Calculations on Ca2MgRh2 in P4/mbm with DFT (PBEsol) yield a DOS within ~0.2 eV of E<sub>F</sub> of 0.352 states/eV per atom, a shear modulus (VRH average) of 30.76 GPa, a polycrystalline Young's modulus (Hill) of 80.04 GPa, an elastic modulus C<sub>11</sub> of 103.1 GPa, an elastic modulus C<sub>12</sub> of 60.45 GPa and an elastic modulus C<sub>13</sub> of 43.52 GPa.
With optB88-vdW, we obtain for a (10-10) film of YRhZn (about 12 Å thick (on the ordered crystal's own axes), with Pd for the outermost Rh) (remark: doubtful) a DOS within ~0.2 eV of E<sub>F</sub> of 0.498 states/eV per atom.
Calculations on the (100) surface of AuCu2In4 in C2/m (3.6 Å film) with DFT (PBEsol) yield a DOS within ~0.2 eV of E<sub>F</sub> of 0.540 states/eV per atom.
Calculations on the (11-20) surface of SrPtGa in P-6m2 (6.5 Å film) with MGGAC (remark: doubtful) yield a DOS within ~0.2 eV of E<sub>F</sub> of 0.506 states/eV per atom.